Relaxed structures from a DFT study of O on N's site next to Ti on Al's site in AlN (P63mc)

They can include metastable forms, forms that only their symmetry keeps from distorting, and reference structures, such as a clean host or a free molecule. Many lattices were held, and may come from another functional. Learned potentials proposed many of the starting structures, and made any amorphous part.

A supercell with the defect (79 Al, 79 N, 1 O and 1 Ti atoms, charge -1, net moment 3 μB), relaxed in HSE06:
160
Lattice="-12.4285 0 0 6.2142 -5.3817 9.9579 -1.5536 13.4542 0" pbc="T T T"
Al -12.423 1.802 0.02
Al -9.318 1.796 0.001
Al -6.212 1.798 0.002
Al -3.113 1.795 0.008
Al -7.767 4.482 0.004
Al -4.658 4.484 0.004
Al -9.326 7.167 0.021
Al -6.217 7.17 0.008
Al -3.135 7.194 0.028
Al -4.661 9.87 0.003
Al -12.426 12.565 0.002
Al -3.109 12.566 0.001
O -12.162 7.483 1.733
N -1.604 4.232 1.815
N -10.869 -0.896 1.904
N -7.751 -0.885 1.893
N -4.674 -0.907 1.896
N -1.553 -0.891 1.901
N -3.138 1.744 1.903
N -9.306 1.776 1.902
N -6.214 1.796 1.904
N 0.023 1.784 1.913
N -10.816 4.433 1.871
N -7.759 4.477 1.905
N -4.671 4.48 1.904
N -9.362 7.15 1.917
N -6.25 7.169 1.904
N -3.225 7.246 1.876
N -10.839 9.925 1.895
N -7.772 9.858 1.894
N -4.673 9.892 1.901
N -1.553 9.873 1.894
Ti -1.38 6.214 2.332
Al -10.869 0.902 2.495
Al -7.757 0.898 2.491
Al -4.677 0.878 2.493
Al -1.547 0.914 2.485
Al -3.135 3.538 2.493
Al -9.299 3.567 2.493
Al -6.211 3.589 2.497
Al -0.002 3.636 2.499
Al -10.961 6.215 2.511
Al -7.795 6.273 2.493
Al -4.671 6.288 2.493
Al -9.324 8.954 2.482
Al -6.214 8.965 2.48
Al -3.129 8.972 2.492
Al 0.037 9.095 2.491
Al -7.77 11.649 2.484
Al -10.853 11.695 2.49
Al -4.666 11.672 2.485
Al -1.558 11.674 2.485
N -9.315 -1.79 4.393
N -6.217 -1.794 4.389
N -3.109 -1.788 4.387
N 0.003 -1.797 4.385
N -7.764 0.897 4.395
N -4.669 0.894 4.398
N -1.552 0.895 4.39
N 1.562 0.893 4.398
N -9.318 3.582 4.397
N -6.215 3.586 4.402
N -3.114 3.577 4.396
N 0.008 3.574 4.412
N -7.77 6.279 4.395
N -4.674 6.28 4.397
N 1.571 6.285 4.416
N -9.318 8.97 4.385
N -6.215 8.972 4.385
N -3.113 8.983 4.394
N 0.008 8.967 4.366
N -1.573 6.289 4.536
Al -7.764 -0.893 4.987
Al -4.661 -0.899 4.975
Al -1.552 -0.897 4.974
Al 1.554 -0.898 4.975
Al -9.318 1.792 4.988
Al -6.216 1.794 4.99
Al -3.106 1.792 4.978
Al 0.002 1.792 4.979
Al -7.77 4.488 4.978
Al -4.652 4.49 4.977
Al -1.549 4.499 4.969
Al 1.548 4.485 4.982
Al -9.318 7.178 4.983
Al -6.217 7.176 4.976
Al -3.109 7.176 4.978
Al -0.016 7.151 4.975
Al -7.767 9.863 4.972
Al -4.663 9.87 4.974
Al -1.555 9.858 4.973
Al 1.561 9.863 4.975
N -6.214 -3.59 6.869
N -3.11 -3.584 6.875
N 0.005 -3.588 6.874
N 3.109 -3.59 6.869
N -7.767 -0.891 6.89
N -4.658 -0.899 6.87
N -1.551 -0.899 6.874
N 1.551 -0.899 6.869
N -6.219 1.794 6.9
N -3.107 1.787 6.879
N 0.001 1.785 6.884
N 3.112 1.79 6.893
N -7.771 4.492 6.876
N -4.656 4.489 6.88
N -1.555 4.463 6.895
N 1.554 4.485 6.885
N -9.315 7.183 6.888
N -6.219 7.18 6.88
N -3.126 7.19 6.896
N 0.016 7.187 6.892
Al -1.555 6.278 7.425
Al -6.208 -1.799 7.46
Al -3.103 -1.794 7.463
Al 0.002 -1.795 7.467
Al 3.099 -1.798 7.457
Al -7.771 0.897 7.502
Al -4.654 0.89 7.461
Al -1.553 0.895 7.472
Al 1.551 0.892 7.471
Al -6.213 3.605 7.452
Al -3.105 3.582 7.47
Al 0 3.583 7.468
Al 3.106 3.593 7.468
Al -7.768 6.286 7.47
Al -4.662 6.287 7.467
Al 1.557 6.283 7.468
Al -6.215 8.973 7.469
Al -3.108 8.974 7.467
Al 0.003 8.969 7.471
Al 3.109 8.975 7.473
N -6.198 -1.804 9.34
N 3.087 -1.805 9.337
N -6.213 3.618 9.344
N -4.658 -4.481 9.369
N -1.55 -4.476 9.368
N 1.55 -4.484 9.369
N 4.662 -4.475 9.374
N -3.098 -1.796 9.355
N -0.001 -1.793 9.366
N -4.655 0.891 9.358
N -1.559 0.894 9.372
N 1.547 0.891 9.362
N 4.666 0.903 9.436
N -3.113 3.58 9.376
N 0.004 3.583 9.373
N 3.109 3.601 9.359
N -7.767 6.289 9.372
N -4.661 6.29 9.367
N -1.555 6.275 9.351
N 1.556 6.283 9.371
Al -6.18 1.827 9.889
Al -1.553 4.483 9.947
Al 4.656 4.492 9.948
Al -3.099 7.18 9.943
Al -0.006 7.173 9.947
Al 4.661 -0.95 9.95
Al -4.658 -0.908 9.954
Al -4.652 4.502 9.952

A supercell with the defect (79 Al, 79 N, 1 O and 1 Ti atoms, charge -1, net moment 1 μB), relaxed in HSE06:
160
Lattice="-12.4285 0 0 6.2142 -5.3817 9.9579 -1.5536 13.4542 0" pbc="T T T"
Al -12.423 1.806 0.022
Al -9.317 1.798 0.002
Al -6.212 1.8 0.003
Al -3.113 1.797 0.008
Al -1.553 4.442 0
Al -7.767 4.483 0.004
Al -4.657 4.486 0.005
Al -9.333 7.166 0.028
Al -6.219 7.171 0.01
Al -3.133 7.198 0.023
Al -4.662 9.872 0.003
Al -12.426 12.568 0.003
Al -3.11 12.569 0.001
O -12.182 7.484 1.712
N -1.6 4.258 1.831
N -10.87 -0.892 1.905
N -7.753 -0.885 1.894
N -4.675 -0.904 1.896
N -1.554 -0.887 1.901
N -3.136 1.75 1.904
N -9.304 1.776 1.902
N -6.213 1.798 1.905
N 0.022 1.792 1.915
N -10.805 4.427 1.86
N -7.757 4.478 1.905
N -4.669 4.483 1.905
N -9.375 7.147 1.923
N -6.253 7.171 1.905
N -3.225 7.255 1.869
N -10.844 9.924 1.896
N -7.777 9.857 1.896
N -4.677 9.896 1.901
N -1.556 9.879 1.892
Ti -1.417 6.224 2.404
Al -10.87 0.906 2.495
Al -7.757 0.897 2.492
Al -4.675 0.881 2.493
Al -1.546 0.917 2.486
Al -3.134 3.543 2.494
Al -9.295 3.568 2.491
Al -6.21 3.592 2.497
Al 0.01 3.647 2.499
Al -10.996 6.205 2.52
Al -7.803 6.275 2.494
Al -4.674 6.292 2.49
Al -9.33 8.951 2.484
Al -6.218 8.967 2.481
Al -3.131 8.981 2.487
Al 0.031 9.09 2.483
Al -7.772 11.649 2.484
Al -10.855 11.695 2.491
Al -4.667 11.676 2.485
Al -1.558 11.677 2.485
N -9.316 -1.791 4.393
N -6.217 -1.794 4.389
N -3.108 -1.787 4.388
N 0.003 -1.797 4.385
N -7.764 0.897 4.396
N -4.669 0.894 4.398
N -1.553 0.895 4.391
N 1.561 0.894 4.398
N -9.318 3.581 4.396
N -6.215 3.587 4.402
N -3.115 3.575 4.398
N 0.006 3.576 4.415
N -7.768 6.281 4.395
N -4.674 6.281 4.395
N 1.58 6.283 4.431
N -9.319 8.972 4.387
N -6.216 8.973 4.386
N -3.113 8.98 4.392
N 0.005 8.961 4.362
N -1.58 6.275 4.548
Al -7.765 -0.894 4.987
Al -4.662 -0.899 4.976
Al -1.552 -0.896 4.974
Al 1.554 -0.898 4.976
Al -9.319 1.792 4.988
Al -6.216 1.795 4.989
Al -3.107 1.79 4.979
Al 0.002 1.792 4.981
Al -7.772 4.49 4.977
Al -4.653 4.491 4.977
Al -1.554 4.485 4.987
Al 1.55 4.486 4.986
Al -0.012 7.144 4.972
Al -9.314 7.18 4.987
Al -6.217 7.177 4.976
Al -3.116 7.175 4.987
Al -7.768 9.865 4.973
Al -4.663 9.87 4.973
Al -1.555 9.857 4.972
Al 1.558 9.861 4.974
N -6.214 -3.587 6.871
N -3.11 -3.585 6.874
N 0.005 -3.588 6.873
N 3.108 -3.589 6.87
N -7.767 -0.89 6.889
N -4.658 -0.899 6.871
N -1.55 -0.897 6.874
N 1.552 -0.898 6.871
N -6.219 1.796 6.898
N -3.108 1.787 6.879
N 0 1.785 6.885
N 3.111 1.792 6.892
N -7.772 4.495 6.875
N -4.655 4.491 6.879
N -1.556 4.461 6.903
N 1.553 4.484 6.889
N -9.313 7.187 6.893
N -6.217 7.182 6.88
N -3.126 7.191 6.9
N 0.014 7.187 6.892
Al -6.214 3.609 7.448
Al -1.555 6.279 7.429
Al -6.209 -1.796 7.462
Al -3.102 -1.794 7.46
Al 0.002 -1.794 7.467
Al 3.101 -1.796 7.46
Al -7.772 0.898 7.498
Al -4.655 0.891 7.46
Al -1.554 0.895 7.474
Al 1.551 0.893 7.471
Al -3.108 3.581 7.475
Al 0.001 3.582 7.473
Al 3.106 3.594 7.467
Al -7.767 6.289 7.471
Al -4.663 6.288 7.47
Al 1.557 6.285 7.466
Al -6.215 8.975 7.469
Al -3.108 8.976 7.469
Al 0.003 8.969 7.471
Al 3.11 8.978 7.475
N -6.2 -1.798 9.344
N 3.091 -1.8 9.343
N -6.215 3.625 9.338
N -4.658 -4.477 9.369
N -1.549 -4.475 9.369
N 1.55 -4.482 9.369
N 4.662 -4.471 9.376
N -3.094 -1.797 9.35
N 0.001 -1.791 9.367
N -4.659 0.891 9.356
N -1.563 0.896 9.375
N 1.547 0.894 9.363
N 4.667 0.907 9.429
N -3.116 3.579 9.379
N 0.003 3.584 9.376
N 3.109 3.605 9.357
N -7.767 6.293 9.372
N -4.661 6.292 9.369
N -1.555 6.276 9.354
N 1.556 6.286 9.37
Al -4.652 -0.909 9.949
Al -6.183 1.834 9.877
Al -1.556 4.483 9.95
Al 4.655 4.497 9.946
Al -3.099 7.182 9.945
Al -0.006 7.174 9.948
Al -4.655 4.504 9.954
